DFT results

According to r2SCAN+rVV10, rhombohedral KPaS3 [#148] has a hole effective mass in the ab plane of 1.5 m_e and a c-axis hole mass mh,c of 14 m_e.

At the DFT (r2SCAN) level, orthorhombic CuCNH2S2 [#19] shows a c-axis hole mass mh,c of 2.2 m_e, a mh* along a of 2.5 m_e and a m*h,b of 3.6 m_e.

At the r2SCAN+U level, monoclinic Co2Si(P2O7)2 [#15] shows a m*h,b of 3.5 m_e.

According to DFT (r2SCAN), tetragonal K3AmF8 [#139] has a hole effective mass in the ab plane of 26 m_e and a c-axis hole mass mh,c of 6.3 m_e.

At the r2SCAN+rVV10 level, orthorhombic C12H12N2O7 [#18] shows a c-axis hole mass mh,c of 1.3 m_e and a mh* along a of 6.5 m_e.

According to r2SCAN+U, tetragonal spinel cadmium manganite has a hole effective mass in the ab plane of 4.4 m_e and a c-axis hole mass mh,c of 1.1 m_e.

According to r2SCAN+rVV10, AsTe [C2] has a m* of holes at 11° from the c-axis of 0.28 m_e, a m*h,b of 1.3 m_e and a hole eff. mass (11° from bc-plane normal) of 1.4 m_e.

At the DFT (r2SCAN) level, LuAlO3 [R-3c] shows a hole effective mass in the ab plane of 3.3 m_e and a c-axis hole mass mh,c of 0.50 m_e.

At the r2SCAN+rVV10 level, triclinic C11H9F2N5OS [#2] shows a mh* (22° from b) of 11 m_e and a hole eff. mass (18° from bc-plane normal) of 26 m_e.

At the r2SCAN+rVV10 level, triclinic AsN2H6 [#2] shows a mh* along a of 0.090 m_e, a m* of holes at 6° from the c-axis of 20 m_e and a hole mass 5° off the (010) normal of 42 m_e.

At the DFT (r2SCAN) level, SrMg3SnN4 [Cm] shows a m*h,b of 0.57 m_e, an effective mass of holes at 6° to the a-axis of 6.7 m_e and a hole effective mass mh* at 6° from the (001) normal of 42 m_e.

At the DFT (r2SCAN) level, tetragonal RaZnAsF [#129] shows a hole effective mass in the ab plane of 0.32 m_e.